Relaxed structures from a DFT study of Mg on Al's site at the Sb core of the 30° Shockley partial in AlSb (F-43m)

They can include metastable forms and reference structures, such as a clean host or a free molecule. Learned potentials proposed many of the starting structures, and made any amorphous part.

The defect in the dipole's cell (Al287MgSb288, charge -1), relaxed in r2SCAN:
576
Lattice="23.3494 -21.4254 1.0394 22.1577 21.4254 -0.9375 0 0 17.4789" pbc="T T T"
Sb 13.611 10.244 -0.396
Al 16.152 11.128 -0.26
Al 31.302 11.16 -0.333
Sb 18.725 6.675 -0.208
Sb 26.316 6.672 -0.179
Al 21.255 7.558 -0.174
Al 28.831 7.561 -0.239
Sb 21.228 10.233 -0.19
Sb 28.798 10.234 -0.244
Al 23.754 11.119 -0.185
Sb 16.18 13.81 -0.232
Al 18.719 14.694 -0.155
Al 26.281 14.683 -0.184
Sb 23.878 3.108 -0.091
Al 18.788 3.999 -0.133
Al 26.39 4 -0.118
Sb 23.76 13.793 -0.149
Sb 18.783 17.37 -0.064
Sb 26.328 17.353 -0.106
Al 24.026 0.438 0.039
Al 21.32 18.276 -0.037
Al 16.407 0.447 0.074
Sb 13.883 -0.469 0.193
Al 14.093 -3.138 0.3
Al 29.267 -3.119 0.255
Sb 31.913 -7.555 0.423
Sb 34.467 -3.906 0.416
Al 11.626 -6.691 0.5
Al 34.446 -6.609 0.524
Sb 11.589 -4 0.516
Sb 9.126 -7.606 0.639
Al 6.695 -3.19 0.721
Sb 6.94 -0.551 0.758
Al 37.029 -3.063 0.91
Al 4.46 0.421 0.979
Sb 44.853 -0.469 1.174
Al 42.372 0.45 1.238
Sb 4.672 3.104 1.324
Sb 37.202 -0.404 1.368
Al 7.234 4.011 1.426
Sb 7.249 6.699 1.482
Al 37.584 4.077 1.622
Sb 37.624 6.74 1.666
Al 9.798 7.554 1.701
Sb 35.076 3.257 1.81
Al 32.588 7.616 1.799
Sb 32.569 10.275 1.822
Al 12.346 11.18 1.761
Sb 12.402 3.033 1.867
Sb 14.902 6.664 1.878
Sb 30.095 6.676 1.937
Sb 17.428 10.24 1.937
Al 14.936 3.976 1.966
Al 30.159 4.001 2.004
Sb 22.529 6.671 2.017
Al 17.439 7.558 1.963
Al 25.05 7.555 2.006
Sb 25.014 10.226 1.995
Al 19.962 11.127 1.992
Al 27.533 11.112 1.951
Sb 19.98 13.805 2.03
Sb 27.521 13.779 1.989
Al 22.509 14.699 2.045
Sb 32.743 -0.453 2.117
Sb 20.081 3.114 2.068
Sb 27.653 3.106 2.071
Al 22.601 3.999 2.081
Sb 22.569 17.376 2.132
Al 25.098 18.288 2.101
Sb 17.757 -0.456 2.228
Sb 25.299 -0.459 2.231
Al 20.253 0.445 2.212
Al 27.81 0.434 2.187
Sb 20.401 -18.297 2.398
Al 22.925 -17.394 2.365
Sb 22.995 -14.717 2.445
Sb 22.929 -4.016 2.383
Al 17.874 -3.127 2.389
Al 25.45 -3.129 2.385
Al 17.977 -13.807 2.509
Al 25.524 -13.825 2.461
Sb 17.98 -11.136 2.539
Sb 25.549 -11.146 2.486
Al 20.497 -10.25 2.488
Al 28.08 -10.256 2.536
Sb 20.471 -7.576 2.473
Sb 28.072 -7.579 2.503
Al 15.423 -6.71 2.532
Al 22.991 -6.691 2.454
Sb 15.376 -4.038 2.468
Sb 30.565 -4.01 2.481
Al 33.091 -3.076 2.532
Al 12.667 0.395 2.452
Al 12.937 -10.295 2.633
Sb 12.924 -7.635 2.627
Al 30.606 -6.687 2.584
Al 35.058 0.717 2.615
Sb 33.17 -11.173 2.688
Sb 35.717 -7.549 2.741
Al 7.87 -6.742 2.85
Al 10.384 -3.253 2.823
Sb 7.864 -4.088 2.927
Al 38.267 -6.697 2.982
Sb 38.326 -4.019 3.072
Mg 7.91 0.56 3.112
Al 40.89 -3.144 3.172
Sb 3.132 -0.453 3.163
Al 0.628 0.448 3.254
Sb 10.366 -0.651 3.384
Sb 41.147 -0.476 3.41
Al 38.653 0.395 3.513
Sb 8.515 3.215 3.642
Sb 38.808 3.094 3.753
Sb 11.095 6.67 3.925
Al 36.363 7.638 3.86
Al 11.067 3.98 3.959
Al 33.873 4.182 4.004
Sb 33.831 6.822 3.993
Al 13.622 7.583 4.033
Sb 13.623 10.273 3.973
Al 31.305 11.12 4.032
Al 28.83 7.557 4.128
Sb 28.793 10.225 4.125
Al 16.161 11.149 4.111
Sb 16.182 13.831 4.141
Sb 16.278 3.113 4.18
Sb 31.43 3.108 4.175
Al 18.799 4.01 4.234
Sb 18.732 6.682 4.161
Sb 26.316 6.665 4.19
Al 21.259 7.562 4.195
Sb 21.23 10.235 4.179
Al 23.755 11.121 4.184
Sb 23.756 13.793 4.221
Al 18.723 14.707 4.219
Al 26.274 14.685 4.185
Al 31.525 0.412 4.327
Sb 23.869 3.105 4.278
Al 26.382 3.992 4.25
Sb 18.786 17.383 4.318
Sb 26.303 17.354 4.269
Al 21.327 18.287 4.336
Sb 21.5 -0.452 4.426
Sb 29.026 -0.46 4.411
Al 24.014 0.433 4.401
Al 16.582 0.457 4.43
Sb 24.184 -18.297 4.533
Al 26.731 -17.41 4.547
Sb 14.138 -0.488 4.517
Al 19.151 -17.404 4.601
Sb 26.794 -14.725 4.636
Al 21.738 -13.827 4.638
Sb 24.263 -7.583 4.645
Sb 19.135 -4.012 4.587
Sb 26.732 -4.022 4.59
Al 21.648 -3.123 4.553
Al 29.258 -3.122 4.632
Sb 19.22 -14.724 4.675
Al 29.334 -13.832 4.71
Sb 21.756 -11.149 4.668
Sb 29.361 -11.145 4.73
Al 24.28 -10.26 4.668
Al 16.714 -10.246 4.729
Sb 16.684 -7.576 4.72
Al 19.198 -6.686 4.654
Al 26.789 -6.695 4.674
Al 14.135 -3.168 4.669
Sb 14.197 -11.123 4.826
Sb 31.916 -7.557 4.793
Sb 34.482 -3.906 4.781
Al 31.902 -10.254 4.851
Al 11.688 -6.874 4.867
Al 34.451 -6.612 4.892
Sb 11.711 -4.25 4.868
Sb 9.141 -7.649 4.999
Al 6.641 -3.136 5.144
Al 35.111 0.718 5.231
Al 37.065 -3.099 5.26
Sb 6.671 -0.482 5.335
Al 4.261 0.462 5.44
Sb 44.871 -0.456 5.549
Al 42.359 0.443 5.632
Sb 37.42 -0.474 5.72
Sb 4.634 3.131 5.698
Al 7.197 4.055 5.772
Al 37.608 4.08 5.949
Sb 7.234 6.727 5.891
Sb 37.632 6.741 6.012
Sb 35.117 3.233 6.131
Al 9.794 7.558 6.076
Al 12.346 11.179 6.134
Sb 12.443 3.081 6.195
Sb 14.916 6.686 6.241
Al 32.583 7.627 6.208
Sb 32.569 10.283 6.214
Sb 10.43 -0.668 6.314
Al 14.965 4.005 6.327
Al 30.15 4.006 6.341
Sb 30.091 6.681 6.308
Al 17.45 7.569 6.332
Sb 17.433 10.247 6.305
Al 27.535 11.113 6.32
Sb 20.08 3.114 6.442
Sb 27.646 3.106 6.44
Sb 22.529 6.671 6.388
Al 25.051 7.556 6.375
Sb 25.016 10.228 6.364
Al 19.966 11.128 6.362
Sb 19.983 13.803 6.399
Sb 27.526 13.783 6.352
Al 22.511 14.697 6.416
Sb 32.958 -0.392 6.473
Al 22.601 3.998 6.454
Sb 22.566 17.371 6.506
Al 25.089 18.282 6.477
Sb 25.274 -0.463 6.603
Al 12.806 0.444 6.614
Al 20.25 0.446 6.617
Al 27.773 0.434 6.578
Al 22.924 -17.398 6.73
Sb 22.925 -4.019 6.747
Sb 17.747 -0.451 6.669
Sb 20.397 -18.3 6.77
Sb 22.996 -14.719 6.813
Al 25.528 -13.83 6.824
Sb 20.471 -7.577 6.836
Al 22.99 -6.692 6.821
Sb 30.589 -3.987 6.846
Al 17.878 -3.124 6.775
Al 25.444 -3.132 6.754
Al 17.982 -13.805 6.87
Sb 17.981 -11.135 6.9
Sb 25.553 -11.148 6.854
Al 20.498 -10.25 6.854
Al 28.084 -10.252 6.904
Sb 28.082 -7.571 6.872
Al 15.423 -6.707 6.919
Sb 15.379 -4.033 6.866
Al 33.122 -3.041 6.89
Al 12.939 -10.29 7.048
Al 30.618 -6.671 6.951
Al 10.402 -3.269 6.971
Sb 33.169 -11.17 7.066
Sb 12.925 -7.63 7.079
Sb 35.714 -7.549 7.116
Al 7.883 -6.762 7.199
Sb 7.895 -4.105 7.259
Al 8.147 0.44 7.343
Al 38.261 -6.694 7.362
Sb 38.308 -4.013 7.467
Al 40.869 -3.131 7.549
Sb 3.061 -0.463 7.616
Al 0.589 0.459 7.67
Sb 41.06 -0.453 7.807
Sb 8.499 3.072 7.936
Al 38.555 0.478 7.958
Sb 38.787 3.154 8.134
Al 36.374 7.583 8.226
Al 11.071 3.904 8.312
Al 33.868 4.048 8.347
Sb 11.075 6.613 8.29
Sb 13.612 10.247 8.343
Sb 33.857 6.717 8.35
Al 13.608 7.55 8.401
Al 31.305 11.152 8.405
Sb 31.39 3.129 8.534
Sb 18.727 6.677 8.532
Al 28.831 7.56 8.5
Sb 28.799 10.233 8.495
Al 16.153 11.13 8.479
Sb 16.18 13.811 8.507
Al 31.601 0.467 8.616
Sb 16.259 3.114 8.551
Sb 23.878 3.108 8.649
Al 18.792 4.001 8.607
Al 26.39 4 8.621
Sb 26.316 6.672 8.561
Al 21.257 7.561 8.566
Sb 21.233 10.237 8.55
Al 23.759 11.127 8.554
Sb 23.77 13.804 8.591
Al 18.718 14.695 8.584
Al 26.293 14.699 8.553
Sb 26.345 17.378 8.634
Sb 29.091 -0.453 8.747
Sb 18.78 17.37 8.676
Al 21.315 18.276 8.701
Sb 21.531 -0.458 8.797
Al 16.407 0.448 8.814
Al 24.028 0.438 8.779
Sb 24.175 -18.288 8.909
Al 26.718 -17.392 8.917
Al 21.658 -3.129 8.925
Sb 13.879 -0.467 8.924
Al 19.15 -17.394 8.973
Sb 19.216 -14.715 9.045
Sb 26.786 -14.712 9.016
Al 21.737 -13.824 9.006
Sb 21.755 -11.145 9.037
Al 24.281 -10.257 9.035
Sb 24.264 -7.58 9.013
Al 19.208 -6.697 9.024
Al 26.792 -6.692 9.042
Sb 19.149 -4.024 8.956
Sb 26.738 -4.016 8.958
Al 14.098 -3.138 9.038
Al 29.267 -3.119 8.994
Al 29.319 -13.804 9.096
Sb 29.356 -11.125 9.11
Al 16.719 -10.266 9.098
Sb 16.698 -7.595 9.087
Sb 14.215 -11.183 9.193
Al 31.9 -10.246 9.223
Sb 31.913 -7.552 9.165
Al 11.628 -6.692 9.241
Sb 11.591 -3.997 9.246
Sb 34.467 -3.905 9.156
Al 34.446 -6.608 9.265
Sb 9.131 -7.614 9.376
Al 6.718 -3.159 9.488
Al 37.029 -3.062 9.649
Sb 6.98 -0.475 9.598
Al 4.445 0.445 9.745
Sb 44.833 -0.468 9.919
Al 42.357 0.453 9.981
Sb 37.199 -0.403 10.105
Sb 4.643 3.121 10.054
Al 7.204 3.996 10.116
Sb 7.249 6.684 10.229
Al 37.584 4.077 10.362
Sb 37.624 6.739 10.406
Al 9.796 7.546 10.437
Sb 35.076 3.257 10.549
Al 32.59 7.611 10.538
Al 12.344 11.173 10.501
Sb 12.4 3.045 10.59
Sb 14.899 6.662 10.615
Sb 32.573 10.268 10.559
Al 14.943 3.976 10.704
Al 30.159 4 10.743
Sb 30.096 6.675 10.675
Al 17.438 7.557 10.702
Al 25.05 7.555 10.746
Sb 17.426 10.238 10.676
Sb 25.014 10.226 10.734
Al 19.961 11.126 10.732
Al 27.533 11.109 10.689
Sb 27.519 13.778 10.727
Sb 20.082 3.113 10.808
Sb 27.653 3.105 10.811
Al 22.602 3.998 10.82
Sb 22.529 6.671 10.757
Sb 19.979 13.804 10.769
Al 22.509 14.698 10.783
Al 25.092 18.286 10.836
Sb 32.742 -0.453 10.857
Al 27.811 0.434 10.926
Sb 22.565 17.375 10.87
Sb 17.755 -0.458 10.967
Sb 25.3 -0.459 10.971
Al 20.252 0.444 10.952
Sb 20.397 -18.295 11.138
Al 22.92 -17.39 11.102
Sb 22.929 -4.018 11.123
Al 17.877 -3.13 11.128
Al 25.45 -3.129 11.125
Sb 22.991 -14.714 11.185
Al 17.977 -13.808 11.248
Al 25.519 -13.821 11.198
Sb 25.546 -11.144 11.227
Al 20.497 -10.251 11.228
Sb 20.472 -7.578 11.212
Sb 28.071 -7.575 11.247
Al 22.992 -6.692 11.194
Sb 15.379 -4.041 11.205
Sb 30.564 -4.009 11.221
Al 12.671 0.423 11.172
Sb 17.98 -11.137 11.278
Al 28.077 -10.251 11.283
Al 15.427 -6.713 11.27
Al 30.605 -6.686 11.325
Al 33.091 -3.076 11.272
Sb 33.167 -11.179 11.43
Al 12.939 -10.297 11.371
Sb 12.927 -7.636 11.366
Al 35.057 0.718 11.356
Sb 35.715 -7.554 11.482
Al 7.873 -6.771 11.586
Al 10.379 -3.282 11.551
Al 38.264 -6.7 11.721
Sb 7.868 -4.113 11.666
Sb 38.322 -4.021 11.812
Al 40.885 -3.146 11.912
Sb 3.106 -0.453 11.899
Al 8.007 0.483 11.893
Al 0.604 0.454 11.994
Sb 10.374 -0.667 12.169
Sb 41.136 -0.477 12.151
Al 38.644 0.395 12.255
Sb 8.466 3.11 12.331
Sb 38.807 3.094 12.494
Al 36.363 7.636 12.6
Al 11.056 3.921 12.7
Al 33.873 4.182 12.744
Sb 11.066 6.623 12.664
Sb 33.831 6.821 12.734
Sb 13.611 10.25 12.712
Al 13.604 7.553 12.772
Al 16.151 11.136 12.85
Al 31.308 11.108 12.769
Sb 16.276 3.111 12.919
Sb 31.43 3.109 12.915
Sb 18.73 6.681 12.9
Sb 26.316 6.664 12.929
Al 21.259 7.561 12.934
Al 28.831 7.555 12.867
Sb 21.23 10.235 12.918
Sb 28.793 10.223 12.863
Al 23.755 11.121 12.923
Sb 16.175 13.821 12.879
Al 26.276 14.685 12.925
Sb 23.869 3.104 13.017
Al 18.799 4.008 12.973
Al 26.383 3.991 12.989
Sb 23.757 13.795 12.959
Al 18.717 14.7 12.957
Sb 26.302 17.359 13.005
Al 24.014 0.433 13.14
Al 31.524 0.412 13.067
Sb 18.779 17.377 13.057
Al 21.32 18.283 13.074
Sb 14.116 -0.494 13.248
Sb 21.5 -0.452 13.165
Sb 29.026 -0.459 13.151
Al 16.568 0.453 13.162
Sb 24.176 -18.294 13.273
Al 19.149 -17.403 13.343
Al 26.719 -17.399 13.286
Sb 19.135 -4.013 13.326
Sb 26.732 -4.019 13.332
Al 21.648 -3.124 13.293
Sb 19.218 -14.723 13.416
Sb 26.788 -14.719 13.377
Al 21.735 -13.826 13.379
Sb 21.754 -11.149 13.409
Al 24.278 -10.26 13.41
Sb 24.262 -7.583 13.386
Al 19.2 -6.687 13.394
Al 26.787 -6.691 13.415
Al 14.141 -3.176 13.405
Al 29.258 -3.121 13.372
Al 29.332 -13.842 13.451
Sb 29.361 -11.152 13.472
Al 16.715 -10.248 13.47
Sb 16.685 -7.577 13.46
Sb 31.915 -7.561 13.533
Sb 34.48 -3.909 13.521
Sb 14.197 -11.124 13.565
Al 31.901 -10.259 13.593
Al 11.689 -6.876 13.603
Al 34.449 -6.615 13.632
Sb 11.711 -4.245 13.607
Sb 9.145 -7.662 13.735
Al 6.649 -3.156 13.862
Al 37.063 -3.101 14.001
Sb 6.697 -0.464 13.982
Al 35.109 0.718 13.972
Al 4.252 0.474 14.146
Sb 44.855 -0.459 14.285
Al 42.347 0.444 14.372
Sb 4.619 3.132 14.436
Sb 37.417 -0.476 14.463
Al 7.191 3.997 14.525
Sb 7.241 6.683 14.613
Al 37.607 4.08 14.691
Sb 37.631 6.741 14.753
Al 9.792 7.54 14.82
Sb 12.436 3.066 14.942
Sb 35.117 3.233 14.872
Al 32.583 7.627 14.949
Al 12.342 11.17 14.874
Sb 14.909 6.678 14.981
Sb 30.091 6.681 15.047
Sb 17.429 10.241 15.044
Sb 32.568 10.284 14.957
Sb 10.419 -0.677 15.095
Al 14.963 3.998 15.067
Al 30.151 4.006 15.081
Sb 22.528 6.669 15.126
Al 17.444 7.564 15.071
Al 25.05 7.553 15.113
Sb 25.013 10.224 15.103
Al 19.963 11.124 15.101
Al 27.532 11.108 15.059
Sb 19.979 13.799 15.137
Sb 27.521 13.775 15.092
Sb 32.957 -0.392 15.213
Sb 20.078 3.113 15.181
Sb 27.646 3.107 15.179
Al 22.6 3.996 15.193
Al 22.507 14.693 15.155
Sb 22.561 17.367 15.241
Al 25.085 18.275 15.219
Sb 25.274 -0.462 15.343
Al 27.772 0.435 15.318
Sb 17.738 -0.45 15.402
Al 12.807 0.434 15.364
Al 20.244 0.444 15.351
Sb 20.396 -18.301 15.511
Al 22.924 -17.397 15.476
Sb 22.925 -4.018 15.488
Al 17.877 -3.124 15.513
Al 25.444 -3.13 15.495
Sb 22.994 -14.719 15.555
Al 17.981 -13.804 15.612
Al 25.525 -13.831 15.569
Sb 17.98 -11.135 15.641
Sb 25.552 -11.149 15.596
Al 28.083 -10.252 15.642
Al 20.497 -10.25 15.595
Sb 20.47 -7.577 15.576
Sb 28.081 -7.571 15.61
Al 22.989 -6.691 15.562
Sb 15.378 -4.033 15.607
Sb 30.589 -3.988 15.586
Al 33.121 -3.041 15.63
Al 15.423 -6.707 15.658
Al 30.617 -6.671 15.69
Al 10.398 -3.293 15.72
Sb 33.166 -11.185 15.804
Al 12.938 -10.29 15.785
Sb 12.924 -7.629 15.817
Sb 35.711 -7.556 15.854
Al 7.88 -6.779 15.929
Sb 7.889 -4.126 15.983
Al 38.259 -6.698 16.101
Al 8.119 0.434 16.071
Sb 38.307 -4.017 16.207
Al 40.867 -3.134 16.289
Sb 3.067 -0.469 16.328
Al 0.593 0.457 16.389
Sb 41.06 -0.456 16.55
Al 38.555 0.477 16.699
Sb 8.498 3.057 16.697
Sb 38.788 3.153 16.874
Sb 11.073 6.602 17.035
Al 36.373 7.586 16.966
Al 11.076 3.889 17.071
Al 33.868 4.049 17.088
Sb 33.856 6.718 17.092
Al 13.605 7.546 17.144
Sb 16.256 3.113 17.293
Sb 31.39 3.13 17.274
Al 31.601 0.468 17.356
Sb 21.527 -0.457 17.533
Sb 29.091 -0.452 17.487
Sb 24.181 -18.292 17.649
Al 19.151 -17.395 17.715
Al 26.728 -17.401 17.681
Al 21.737 -13.824 17.748
Sb 19.147 -4.022 17.696
Sb 26.738 -4.016 17.697
Al 21.656 -3.128 17.664
Sb 19.216 -14.715 17.786
Sb 26.788 -14.719 17.756
Al 29.324 -13.818 17.822
Sb 21.755 -11.145 17.777
Sb 29.358 -11.135 17.838
Al 16.718 -10.264 17.839
Al 24.28 -10.257 17.776
Sb 16.695 -7.593 17.828
Sb 24.263 -7.58 17.753
Al 19.206 -6.695 17.763
Al 26.792 -6.692 17.78
Sb 14.213 -11.18 17.932
Al 31.9 -10.25 17.96
